Simulation summary

- LuRhF7 (lutetium rhodium fluoride) in P21, monoclinic: r²SCAN magnetic Curie temperature 6.4 K, T_ord (mean field) 11 K, paramagnetic Curie–Weiss temperature 11 K, total magnon bandwidth W_mag 13 meV, quadratic spin-wave dispersion coefficient 13 meV Å², exchange constant A 0.04 pJ/m
- intermetallic Rb2KAg3Bi2 in R-3m, rhombohedral: r²SCAN+rVV10 VB1–VB2 splitting 0.02 eV
- ScPdAuIn in F-43m: r²SCAN bulk modulus K 125 GPa
- AgBiCr4O14 (silver bismuth chromium oxide) in I4, tetragonal: r²SCAN bulk modulus of elasticity 56.7 GPa
- Mg2InAlF8 in C2/m: HSE calculated direct band gap 4.85 eV, calculated Eg^SOC 4.62 eV
- CoCrI6 in C2/c: r²SCAN+U+rVV10 formation enthalpy -0.32 eV per atom
- PbSi7P10 in P1: r²SCAN mean Pb Bader volume 29.1 Å^3, mean Si Bader volume 9.0 Å^3, mean P Bader volume 27.8 Å^3
- intermetallic PdAu3Sn6 in P3m1, trigonal: r²SCAN calculated Eg^SOC 0.00 eV
- YScH2Br4 in P-6m2: r²SCAN+rVV10 Y-site Vzz 4.55 ×10²¹ V/m², (Vxx − Vyy)/Vzz at the Y site 0.00, Sc-site Vzz 1.63 ×10²¹ V/m², (Vxx − Vyy)/Vzz at the Sc site 0.00, Sc quadrupolar coupling constant CQ (absolute value) 8.65 MHz, frequency of the uppermost Sc NQR line 1.85 MHz
- C11H8N2OPbS in P-1, triclinic: r²SCAN+rVV10 shifted to the HSE06 gap static index of refraction (electronic only) 1.99, high-frequency dielectric constant ε∞ 3.95, optical constant n at 589 nm 2.09, long-wavelength birefringence 0.476, refractive-index anisotropy at 589 nm 0.555, Abbe value 12
- intermetallic Sr2AuZn4Al3 in P-4m2, tetragonal: r²SCAN bare intraband plasma frequency ħω_p 5.33 eV, unscreened plasma energy (minimum over polarisation directions) 4.51 eV, position of the lowest plasmon resonance 11.72 eV, −ε1/ε2 at 633 nm 0.46, solar absorptivity of the opaque material 32 %, visible light transmission (VLT) through a 10 nm film 27 %
- Sr4ZnIn2 in R-3m: r²SCAN average volume per atom 37.3 Å³ per atom
- intermetallic V4FeRu3 in Pmmm, orthorhombic: r²SCAN m(Fe) 2.51 μB
- intermetallic TiVMnFe in F-43m, cubic: r²SCAN DOS at the Fermi level 0.59 per eV per atom
- intermetallic SrZn2Al3 in P6/mmm, hexagonal: r²SCAN formation enthalpy -0.23 eV per atom
- SeOF2 in Pca21, orthorhombic: r²SCAN+rVV10 bulk modulus divided by modulus of rigidity 2.09, longitudinal elastic wave velocity (vl) 2.67 km s⁻¹, transverse wave speed cT 1.44 km s⁻¹, Debye velocity 1.61 km s⁻¹, TD 193 K, minimal lattice thermal conductivity (k_min) 0.50 W/(m K)
- Ag2InSiTe4 in Fmm2, orthorhombic: r²SCAN+rVV10 silver 4d density of states at the Fermi energy per eV per silver atom 0.023, indium 5s density of states at the Fermi energy per eV per indium atom 0.33, indium 5p density of states at the Fermi energy per eV per indium atom 0.17, silicon 3p density of states at the Fermi energy per eV per silicon atom 0.12, tellurium 5s density of states at the Fermi energy per eV per tellurium atom 0.019, tellurium 5p density of states at the Fermi energy per eV per tellurium atom 0.16
- intermetallic BaSrPd4In2 in P-6m2, hexagonal: r²SCAN real part of the dielectric constant at a wavelength of 633 nm -3.7, imaginary part of the dielectric constant at a wavelength of 633 nm 7.9
- Au3Ge2Sb2 in P-1, triclinic: r²SCAN CIELAB lightness L* 92, CIELAB a* (+ red, − green) 0.00, yellowness (b*) 0.00, C*ab 1
- CaMg3O4 (calcium magnesium oxide) in Pmmm, orthorhombic: r²SCAN modulus of rigidity (G) 110 GPa, E 265 GPa, Poisson's ratio σ 0.20, density 3.49 g/cc, bulk modulus of elasticity 149 GPa, Ranganathan–Ostoja-Starzewski anisotropy index 0.07
- BiNiUO6 (bismuth nickel uranium oxide) in P-3, trigonal: r²SCAN+U me* in the ab plane 3.7 m_0, electron effective mass along c 1.8 m_0
- SrCeBr6 (strontium cerium bromide) in C2/c, monoclinic: r²SCAN+rVV10 calculated band gap Eg 1.40 eV
- Zr3GeTe3 in I4132, cubic: r²SCAN+rVV10 DOS at the Fermi level (SOC included) 0.39 per eV per atom
- K2CuP2O7 in P-421m: r²SCAN+U mean Bader charge on potassium atoms 0.89 e, mean Bader charge on copper atoms 1.30 e, mean Bader charge on phosphorus atoms 3.86 e, mean Bader charge on oxygen atoms -1.54 e
- TlTaTeO6 in P312, trigonal: r²SCAN me* in the ab plane 0.50 m_0, electron effective mass along c 2.5 m_0
- intermetallic Nb2W in I4/mmm, tetragonal: r²SCAN bare intraband plasma frequency ħω_p 7.52 eV, unscreened plasma energy (minimum over polarisation directions) 6.55 eV, position of the lowest plasmon resonance 12.00 eV, −ε1/ε2 at 633 nm 0.08, solar absorptivity of the opaque material 33 %, visible light transmission (VLT) through a 10 nm film 19 %
- CuMgIn2Te4 (copper magnesium indium telluride) in I-42m, tetragonal: r²SCAN+rVV10 copper 3d density of states at the Fermi energy per eV per copper atom 0.070, indium 5s density of states at the Fermi energy per eV per indium atom 0.49, indium 5p density of states at the Fermi energy per eV per indium atom 0.15, tellurium 5s density of states at the Fermi energy per eV per tellurium atom 0.044, tellurium 5p density of states at the Fermi energy per eV per tellurium atom 0.30
- intermetallic Ba5Ag2Sn in I4/mcm, tetragonal: r²SCAN stiffness coefficient c11 34.4 GPa, stiffness coefficient c12 15.5 GPa, stiffness coefficient c13 15.0 GPa, stiffness coefficient c33 23.8 GPa, stiffness coefficient c44 9.1 GPa, stiffness coefficient c66 10.3 GPa
- PtS2 (platinum sulfide) in R-3m, rhombohedral: r²SCAN+rVV10 in-plane (ab) hole effective mass 1.2 m_0, m*h,∥c 3.8 m_0
- intermetallic Pd2Ag4Au5 in C2/m, monoclinic: r²SCAN interband part of Im ε(ω) at a photon energy of 3 eV 7.6, interband part of Im ε(ω) at a photon energy of 5 eV 4.7
- delafossite AgFeO2 in R-3m: r²SCAN+U shifted to the HSE06 gap calculated optical absorption onset relative to Eg 0.40 eV, E_onset (direct absorption, α = 10/μm) 2.98 eV, linear absorption coefficient (direct transitions, 589 nm) 0.00 per μm, ideal solar cell efficiency for a 0.5 μm thick absorber with direct absorption only 6.2 %
- SrZrN2 (strontium zirconium nitride) in P4/nmm, tetragonal: r²SCAN with spin–orbit coupling spin splitting of the valence band 0.00 meV, valence-band spin-splitting coefficient α 0.00 eV Å, spin splitting ΔCB 0.00 meV, coefficient α of the linear-in-k spin splitting in the conduction band 0.00 eV Å